| Compound | Case | Theory | Remark | Result |
|---|---|---|---|---|
| AbBcA BaCcB-stacked bilayer Al₂Se₃ (α-In₂Se₃ structure) with the tetrahedral sides facing outward | stacking written from the bottom layer up, anion sites capitalized | optB86b-vdW | not checked against measurements; sensitive to the choice of valence shells | van der Waals gap (distance between facing atomic planes) 3.234 angstrom |
| Re at the coincidence interface of Mo(110) with Ti(0001) | most stable site, one solute atom per 1.05 nm², matched at 15:14 surface cells, rotated by 0.4°, Ti strained by 1.4% and -0.6% | r2SCAN meta-GGA | an idealized interface, with no sites tried inside the Ti; the partner has distorted; a lower, rearranged form isn't counted | d_min(Re-Ti) at the Re solute 2.53 angstrom; d_min(Re-Mo) at the Re solute 2.66 angstrom; Voronoi atomic volume of segregated Re 15.0 Å3 |
| the gas-phase protolysis Ir(acac)3 + HI → Ir(acac)2I + Hacac | Hacac: acetylacetone (enol), acac: acetylacetonate | ωB97M-V//ωB97X-D3(BJ) | this method missed its lab check on transition metals' reaction enthalpies | molar reaction enthalpy ΔrH at T = 298 K 54.0 kJ/mol; free enthalpy of reaction ΔrG at 100 °C and 1 bar 33.0 kJ/mol; free enthalpy of reaction ΔrG at 200 °C and 1 bar 27.0 kJ/mol; free enthalpy of reaction ΔrG at 300 °C and 1 bar 21.1 kJ/mol; free enthalpy of reaction ΔrG at 400 °C and 1 bar 15.2 kJ/mol |
| a-In–Ga–Zn–O with cation ratio In:Ga:Zn = 2:1:3 | O atom (neighbours In at 2.07 Å (which has 5 O), In at 2.12 Å (4 O), In at 2.16 Å (5 O); 2.63 Å from the defect) at interstitial H (charge -1; as H on metal; nearest metals Ga at 1.6 Å, In at 2.1 Å, In at 2.9 Å, Zn at 3.4 Å and Ga at 3.7 Å) | r2SCAN meta-GGA | not checked against measurements; a learned potential made the glass; usually not the lowest form at this charge; includes a lasting rearrangement of the glass; without the cell's charged background, about 0.2 eV higher per unit of positive charge; with the core hole its sign may differ | ΔEB(O 1s, initial state) with respect to the pristine-film O average -0.63 eV; defect-induced initial-state shift in the O 1s binding energy of the same atom -0.72 eV |
| cubic CeO₂ | beryllium replacing cerium, each chemical potential set to the energy per atom of the pure element | r2SCAN with HSE06 band edges | not checked against measurements | midgap formation energy 8.72 eV; lowest-formation-energy charge state at midgap -2 e |
| zircon-type O₄SiZr | missing oxygen atom, total spin moment of 1 μB in the +1 charge state and 0 μB in the 0 charge state | DD-r2SCAN + one-dimensional multiphonon theory with HSE06 coupling | one charge is never the lowest (negative U); other routes probably dominate; such values missed their lab check badly, and real capture can be far faster | direct MPE electron capture cross section at 300 K (initial charge +1) 7.9e-24 cm² |
| a-Ga-Zn-O (cation ratio Ga:Zn = 1:2) | Zn atom (bonded to 4 O; 3.07 Å from the defect) at an O vacancy (charge +2; the missing O was bonded to 1 Ga and 2 Zn; nearest metals Zn at 1.7 Å, Ga at 2.6 Å, Zn at 3.1 Å, Zn at 3.2 Å and Ga at 3.3 Å) | r2SCAN meta-GGA | such values missed their lab check; a learned potential made the glass | C_Q (e²qQ/h) of ⁶⁷Zn 17.9 MHz; electric-field-gradient (EFG) asymmetry η 0.14 |
| a-In-Zn-O (cation ratio In:Zn = 1:1) | O atom (bonded to 3 In and 1 Zn; 3.55 Å from the defect) at an O vacancy holding one H (charge -1; as H on metal; the missing O was bonded to 1 In and 3 Zn; nearest metals Zn at 2.2 Å, Zn at 2.2 Å, Zn at 2.2 Å, In at 2.3 Å and Zn at 2.7 Å) | LAK on r2SCAN geometries | such values missed their lab check; a learned potential made the glass; it may ionize in a larger cell; metals trap two of the electrons, and in HSE06 such forms are almost never as stable as charge +1 | ¹⁷O NMR quadrupolar coupling parameter C_Q 2.87 MHz |
| Fd-3m diamond containing 2.8×10²¹ cm⁻³ of substitutional As (1.56% of all C sites) | neutral dopants in a periodic supercell, undoped r2SCAN lattice parameters, without SOC | HSE06 on r2SCAN geometries | this method missed its lab check; the Fermi level is uncertain | Fermi level relative to the valence band maximum 5.429 eV |
| C-doped InAlP₂ (P4̅m2), 1.56% C_P, 3.4×10²⁰ cm⁻³ | long-range-ordered alloy, regularly spaced neutral dopants, constrained to the pristine r2SCAN cell, no SO coupling | TASK on r2SCAN geometries | not checked against measurements | no. of itinerant holes per dopant atom 1 |
| subsurface interstitial S under the Si/Ti-terminated TiSi(210) surface | axes b < c < a, 1.0 S atoms/nm², most stable site up to 2.15 Å deep | rev-vdW-DF2 | metastable, as a structure with a displaced host atom lies over 1 eV lower | largest shift in a host atom's position 0.47 angstrom; energy cost of distorting the host lattice 1.75 eV |
| a-In-Zn-O (cation ratio In:Zn = 5:1) | O atom (bonded to 2 In and 2 Zn; 2.65 Å from the defect) at two interstitial H from a split H2 (charge 0; as one H on metal and a hydroxyl; the metals nearest to either H are In at 1.8 Å, Zn at 2.3 Å, Zn at 2.4 Å, In at 2.8 Å and In at 2.8 Å) | r2SCAN meta-GGA | such values missed their lab check; a learned potential made the glass | ¹⁷O NMR quadrupolar coupling parameter C_Q -1.77 MHz; electric-field-gradient (EFG) asymmetry η 0.47 |